Calculated properties

DFT (PBEsol) predicts that Cu2SnSeTe2 (Cmc2_1, no. 36) (remark: metallic, and in good metals electrons carry most of the heat; the lattice part leaves out scattering by electrons, so may be too high) has a softest optical mode frequency at q = 0 (negative if unstable) of 30.78 cm-1, an average κL at 300 K of 4.383 W/(m·K) and a Tr(κL)/3 at 300 K with zero isotopic mass variance of 4.447 W/(m·K). SevenNet-0 (machine-learned potential) predicts that intermetallic LaRu2 (Fd-3m, no. 227) (lattice fixed to that of LaCo2) has a softest optical mode frequency at q = 0 (negative if unstable) of 53.11 cm-1. rVV10 predicts that Ga6Se5S (P3m1, no. 156) (at 1.5 GPa) has a softest optical mode frequency at q = 0 (negative if unstable) of 21.06 cm-1. DFT (PBEsol) predicts that intermetallic TiVW6 (P4/mmm, no. 123) has a softest optical mode frequency at q = 0 (negative if unstable) of 127.7 cm-1, a 300 K lattice-scattering resistivity in the basal plane of 4.546 μΩ·cm, a ρc (phonon-limited, 300 K) of 4.516 μΩ·cm, an e-ph coupling constant of 0.195 and a 300 K electron mean free path of 19.68 nm. r2SCAN+rVV10 predicts that tin molybdenum sulfide (SnMoS4) (Cm, no. 8) has a softest optical mode frequency at q = 0 (negative if unstable) of 55.59 cm-1. PET-OMat-S (machine-learned potential) predicts that Mg2Cd4SeTe5 (P3m1, no. 156) has a softest optical mode frequency at q = 0 (negative if unstable) of 18.06 cm-1, an average κL at 300 K of 3.761 W/(m·K), a κph(300 K) perpendicular to the c axis of 3.985 W/(m·K), a c-axis κ_lat at 300 K of 3.314 W/(m·K) and a Tr(κL)/3 at 300 K with zero isotopic mass variance of 3.825 W/(m·K). MACE-MPA-0 (machine-learned potential) gives Mg3Zn3S2Se4 (Cm) a softest optical mode frequency at q = 0 (negative if unstable) of 51.33 cm-1. rVV10 predicts that boron nitride (BN) (Fmm2, no. 42) has a softest optical mode frequency at q = 0 (negative if unstable) of 751.7 cm-1. DFT (PBEsol) predicts that LaBiRuAlO6 (R3) (at 6 GPa) has a softest optical mode frequency at q = 0 (negative if unstable) of 114.7 cm-1. HSE06+D3 gives HRhS2 (Pmn21) (+2% biaxial strain in the (010) plane, other dimensions held) a softest optical mode frequency at q = 0 (negative if unstable) of 91.89 cm-1. PET-MAD-S 1.6 (machine-learned potential) gives HfTiMo2Si4 (Pm) (remark: doubtful: it relaxed to a cell whose proportions differ from the given one's by over 8%) a softest optical mode frequency at q = 0 (negative if unstable) of 137.8 cm-1. DFT (r2SCAN) predicts that strontium copper oxide (SrCu2O3) (Pmmn, no. 59) (ε = -1.5% along [001], all other strain components zero) (remark: doubtful: the result may have an error that comes from the set-up or the analysis) has a softest optical mode frequency at q = 0 (negative if unstable) of 126.8 cm-1.